Computed values

crystal; space group; case; method; result
La2Pd2Ga4SiGe; No. 25; 1 + 1 superlattice; SCAN; DOS near EF (about ±0.4 eV) 0.257 states/eV per atom
Co4LiGaGe2; No. 129; 2 + 2 superlattice; r²SCAN; "DOS near EF (about ±0.4 eV) 0.418 states/eV per atom; spin polarisation in the vicinity of the Fermi level 26.09 %; maximum atom-resolved spin moment 0.637 μ_B"
Fe3Co2Ir2Cu; P4mm; 1 + 1 superlattice; r²SCAN; "DOS near EF (about ±0.4 eV) 0.546 states/eV per atom; spin polarisation in the vicinity of the Fermi level -16.06 %; maximum atom-resolved spin moment 3.125 μ_B"
MgHfZrPd; P4mm; -; GGA-PBEsol; DOS near EF (about ±0.4 eV) 0.585 states/eV per atom